First-principles data

According to EAM (force field), Ti₅W₃ (Im3̄m, no. 229) (remark: without LO-TO splitting) has a highest phonon wavenumber at q = 0 (without LO–TO splitting) of 321 cm⁻¹.

At the HSE06 level, La₂Ti₂O₇ (lanthanum dititanate) (Fd3̄m, no. 227) (at the lattice parameters of La₂Zr₂O₇) shows a calculated min. direct gap of 4.030 eV. Experiment gives unstrained La2Ti2O7 (P21) an optical gap of 4.0 eV.

At the rev-vdW-DF2 level, PbSiPSb (R3m) (on the lattice of PbSiAsSb) shows a wavenumber of the lowest-lying optical phonon at the Brillouin zone centre (negative if imaginary) of 42.74 cm⁻¹.

At the PBEsol level, Mo₄FeSe₈ (F4̄3m, no. 216) shows a density of states within about 0.4 eV of the Fermi energy of 0.722 states/eV per atom, a DOS spin polarization near E_F of -15.48 % and a maximum spin magnetic moment on a single atom of 3.425 μB.

According to revPBE, ScGeSbTe4 (Cmme) has a calculated VBM–CBM gap of 0.0 eV.

According to GW (G0W0@PBE), zinc-blende ZnO (-0.8% [111] uniaxial strain) has a calculated VBM–CBM gap of 1.7 eV. In the lab, unstrained ZnO (zinc blende, F-43m) shows a band gap of 3.27 eV.

According to r2SCAN+rVV10, Sc₃InGa₂N₆ (Cm, no. 8) has a calculated min. direct gap of 1.864 eV.

At the revTPSS level, HfRuSi (P6̄2m, no. 189) shows a density of states within about 0.2 eV of the Fermi energy of 0.429 states/eV per atom.